With r2SCAN+rVV10, we obtain for wurtzite AlN with Mg on 25% of the cation sites and V on 12.5% of the cation sites (stress-free, one quasi-random Al30Mg12V6N48 cell) a density of 3.272 g/cm3. With HSE06 on r2SCAN+rVV10 geometries, we obtain for Ga-substituted, oxygen-deficient TiO<sub>2</sub> (α-PbO<sub>2</sub> type, 2 Ti replaced and 1 O removed per 16 f.u.) (lowest-energy config. found, stress σ = 0) (remark: the same calculation in r2SCAN+rVV10 missed its lab check; these methods wrongly put other TiO2 phases below rutile; the α-PbO2-type cell's phonons weren't tested) a relative energy (rutile = 0) of 27.7 meV per formula unit. With TASK, we obtain for an undercoordinated Si atom with three Si neighbours near the interface of a Hf<sub>0.5</sub>Zr<sub>0.5</sub>O<sub>2</sub>/SiO<sub>2</sub> stack on Si(001) (0.6 Å below the upper SiO<sub>2</sub>/Si(001) interface (interface 1), in the Si) (remark: one site in one model; one charge is only metastable; the same calculation in HSE06 failed its lab check) a (+1/0) charge transition level above the Si VBM of -0.33 eV. Calculations on the reaction of adsorbed Pt(CH<sub>3</sub>)<sub>2</sub> with adsorbed H to give adsorbed Pt(CH<sub>3</sub>) and CH<sub>4</sub> on silicon-terminated PtSi(011) (lattice constants b < a < c) with RPBE//rev-vdW-DF2 (remark: a pose with a barely broken bond is lower; a much lower path may exist) yield an activation energy relative to the separately adsorbed reactants of 1.34 eV. With r2SCAN meta-GGA, we obtain for the hcp Ru (11-21)[1-100] symmetrical tilt grain boundary containing N (solute in interstitial positions, 2.39 per nm² of boundary area) a d<sub>min</sub>(N-Ru) of 1.91 Å, a Bader charge on the nitrogen solute of -1.06 e and an extra boundary-normal displacement of the grains compared with the clean boundary (positive = expansion) of 0.12 Å. With rev-vdW-DF2, we obtain for the reaction Mo(Cp)* + O* → Mo(cyclo[CCHCHCHCH])* + OH* on Mo(110) (remark: this method puts whole depositions too far uphill) an energy change of the surface reaction, each species adsorbed on its own of 0.83 eV. With HSE06 hybrid DFT, we obtain for O vacancy near the amorphous HfO<sub>2</sub>/amorphous Al<sub>2</sub>O<sub>3</sub> interface (a-HfO<sub>2</sub> side, 4.1 Å from interface 2, site with 3 Hf nearest neighbors) (remark: one site in one model; shallow levels aren't counted; a lower structure may be missing) a stable charge state q at E<sub>F</sub> = E<sub>V</sub> (amorphous HfO<sub>2</sub>) of 2 e and a thermodynamically stable charge state for E<sub>F</sub> at the a-HfO<sub>2</sub> CBM of 0.00 e. Calculations on the gas-phase ion-pair formation e⁻ + RuCl2Br → RuCl2⁺ + Br⁻ + e⁻ with ωB97M-V//ωB97X-D3(BJ) (remark: not checked against measurements) yield a thermochemical onset at 0 K of 8.29 eV.